DFT results

Crystal	Space group	Functional	Remark	V/N [Å^3/atom]
VAu3 intermetallic	P63/mmc, hexagonal	r2SCAN meta-GGA	not the ground state	17.1
RbAg3Te2 (rubidium silver telluride)	C2/m, monoclinic	SCAN+rVV10	-	34.3
La3Pt2Ge4 (lanthanum platinum germanide)	C2/m, monoclinic	r2SCAN meta-GGA	-	23.3
CsRb2Ag3As2 (cesium rubidium silver arsenide)	R-3m, rhombohedral	DFT (PBEsol)	-	29.6
PtMnSe3S	Pm, monoclinic	rev-vdW-DF2	-	19.9
Ru5Ni3Ir3Co	Imm2	PET-OMat-S (machine-learned potential)	-	13.1
CdAgLiGeSe3Te	P1, triclinic	HSE06 hybrid DFT	-	27.0
Ge3As2Sb	C2/m, monoclinic	HSE06+D3	-	25.4
SnCdTlKTe4	I222, orthorhombic	MACE-MPA-0 (machine-learned potential)	-	36.4
Y3IrAg2 intermetallic	P-3m1, trigonal	r2SCAN meta-GGA	-	22.2
Sr2SiO4 (strontium orthosilicate)	Fddd, orthorhombic	HSE06 hybrid DFT	-	15.1
TiTaMoCo	F-43m	r2SCAN meta-GGA	-	14.8